Compound, Space group, System, Method, Remark, Result, experimental value
Ti4Ru, "I4/m, tetragonal", -, vdW-DF-cx, -, energy of formation -0.3 eV/atom, -
InGaNAs, "R3m, rhombohedral", -2% isotropic strain within the (0001) plane, HSE06 hybrid DFT, -, volume 19 Å³/atom, -
GaAl3P2As2, Amm2, at 2 GPa, DFT (PBEsol), without LO-TO splitting, top optical phonon 432 cm-1, -
B1 YN, -, +1.5% isotropic strain within the (001) plane, r2SCAN meta-GGA, -, "energy relative to the unstrained cell 7.341 meV/atom; mean in-plane stress, positive in tension 5.143 GPa", -
Zr2TaNbO8F2, P2, +0.75% biaxial strain in the (001) plane, r2SCAN meta-GGA, -, "energy relative to the unstrained cell 1.475 meV/atom; mean in-plane stress, positive in tension 2.344 GPa", -
RuCo2Ni2, C2/m, -, DFT (PBEsol), -, net moment 0.8 μB/atom, -
ordered Ga0.5Al0.5N, "R-3m, rhombohedral", uniaxial [0001] strain of +2.25%, r2SCAN meta-GGA, -, volume 9 Å³/atom, -
SrP3, "C2/m, monoclinic", -, AFQMC, -, cohesive energy 3.797 eV/atom, -
Zr3C2, P-3m1, -0.75% biaxial strain in the (11-20) plane, HSE06 hybrid DFT, -, volume 15 Å³/atom, -
HfS2, "R-3m, rhombohedral", uniaxial [0001] strain of -0.5%, HSE06+D3, -, "calculated smallest direct gap 2.950 eV; energy relative to the unstrained cell -0.030 meV/atom; uniaxial stress, positive in tension -0.129 GPa", -
CsRbLi4BiSb, "Pmm2, orthorhombic", at 8 GPa, GW (G0W0@HSE06), -, calculated smallest direct gap 2.126 eV, -
Na3InP2, "Ibam, orthorhombic", "-3% (001) biaxial strain, out-of-plane dimension fixed", WC, -, "energy relative to the unstrained cell 7.052 meV/atom; mean in-plane stress, positive in tension -1.662 GPa", -
chalcopyrite MgGeAs2, -, at 1.5 GPa, PBEsol+D3(BJ), -, volume 24 Å³/atom, -
cubic CdO2, "Pa-3, cubic", -, r2SCAN meta-GGA, -, density 6.331 g/cm³; mean distance to the nearest neighbour 1.770 Å; lattice constant a 5.331 Å; mean distance from the Cd site to its 6 nearest neighbours 2.315 Å, a = 5.313 Å (cubic)
Pd3TeS3Se2, P3m1, -, r2SCAN+rVV10+SOC, -, density of states within about 0.2 eV of the Fermi level 0.372 states/eV per atom, -
ScGa3O6, P-6m2, -, SevenNet-l3i5 (machine-learned potential), -, energy of formation -2.1 eV/atom, -
LiScAuIn, "F-43m, cubic", -, PET-MAD-S 1.6 (machine-learned potential), -, volume 18 Å³/atom, -
BaNiRhP2, "I-4m2, tetragonal", -, r2SCAN+rVV10, -, density of states within about 0.2 eV of the Fermi level 0.779 states/eV per atom, -
Ca2MnNi2, C2/m, -, DFT (PBEsol), -, lattice constant a 6.543 Å; lattice constant b 8.868 Å; lattice constant c 4.084 Å; density 4.523 g/cm³; mean distance to the nearest neighbour 2.637 Å; β of the conventional cell 128.5 °, -
Sc2Zr2Ag, "I4/mmm, tetragonal", -, SevenNet-0 (machine-learned potential), -, bulk modulus 72 GPa, -
Nb2Ni4Al3Ge3, "I4/mmm, tetragonal", at 10 GPa, HISS, -, density of states within about 0.4 eV of the Fermi level 0.183 states/eV per atom, -
SrMn2C2, I4/mmm, -, MACE-MPA-0 (machine-learned potential), -, bulk modulus 116 GPa, -
Ba2BiI, "R-3m, rhombohedral", -, r2SCAN meta-GGA, -, calculated smallest direct gap 1.262 eV, -
Hf2MoSi6, "C222, orthorhombic", -, rSCAN, -, energy of formation -0.4 eV/atom, -